Simulation summary

Q: What does DFT-PBEsol give for NiWSi4 [F222]?
A: The formation energy from the elements is -0.07 eV per atom.

Q: What does SCAN give for orthorhombic MgAs2O5 [Cmcm, orthorhombic] (remark: doubtful: it includes the strain energy of another functional's geometry)?
A: The formation energy from the elements is -1.61 eV per atom.

Task: estimate the r2SCAN+rVV10 result for hexagonal HfMoS4 [P-6m2, hexagonal].
Answer: formation energy from the elements -1.27 eV per atom

Task: estimate the r2SCAN+D4 result for B2NP [P-6m2].
Answer: formation energy from the elements 0.12 eV per atom